Computed values

orthorhombic Pd5Mg6As (No. 71) | r2SCAN | absorption of a small sphere in water (400 to 700 nm): 21 μm²/μm³ | absorption of a small sphere in water (700 to 1350 nm): 4.2 μm²/μm³